DFT results

compound	system	theory	remark	shortest Cl-Ni distance from the solute [Å]	shortest Cl-Al distance from the solute [Å]	shortest Cl-N distance from the solute [Å]	q_Bader of the Cl solute [e]	V_Vor(Cl solute) [Å^3]
substitutional Cl on the Al sublattice at the NiAl(110)/N-terminated wurtzite AlN(000-1) coincidence interface	solute at its lowest-energy site, one per 0.93 nm², with AlN strained 3.7% and -2.7% to fit a 8:11 surface-cell match at 12.4° rotation	r²SCAN	an idealized interface, with no sites tried inside the AlN	2.23	2.34	2.96	-0.82	16.6